Calculated properties

formula; symmetry; system; theory; theoretical E_gap [eV]; measured
AgZrZnSn; No. 47; lattice parameters set to MgZrZnSn values; HSEsol; 0.00; -
B7AlN8; No. 156; -; SCAN0; 5.66; -
ScCa2BiO6; No. 146; -; DD-RSH-CAM; 5.09; -
MoVP; No. 189; -; HISS; 0.00; -
AlZn3GaSe6; No. 160; -; TPSS; 0.00; -
TaW3Mo4; No. 25; -; HSEsol; 0.00; -
CaNiLiGa; No. 160; -; LDA; 0.00; -
TiSiC2; No. 160; -; HISS; 2.05; -
Ti3Mo3PdAl; R3; -; HSE06; 0.00; -
GeSi7C8; No. 216; lattice parameters set to SnSi7C8 values; HSE06; 2.33; -
Ag2CdGeS4; No. 121; uniaxial strain ∥ [100]: +2%; PBEsol; 0.36; unstrained Ag2CdGeS4 (orthorhombic, Pna2_1, Pna21): band gap = 2.32 eV
NbCo; No. 10; -; HISS; 0.00; -